| compound | theory | remark | bond dissociation energy at 0 K [eV] |
|---|---|---|---|
| unimolecular decomposition of SF5Br(g) to SF4Br(g) and F(g) | PBE0-D3(BJ)//ωB97X-D3(BJ) | not checked against measurements; a species has a lower, rearranged form | 4.09 |
| gas-phase dissociation GaMe3(CO) → GaMe2(CO) + CH3 | ωB97M-V//ωB97X-D3(BJ) | not checked against measurements | 3.06 |
| unimolecular gas-phase decomposition of HfF4(OH2) to HfF4 + H2O | r²SCAN-D4//ωB97X-D3(BJ) | not checked against measurements | 0.74 |
| the gas-phase dissociation Ir(CO)(NO) → Ir(NO) + CO | CCSD(T)//ωB97X-D3(BJ) | not checked against measurements; some of this molecule's thresholds have a large triples correction | 2.40 |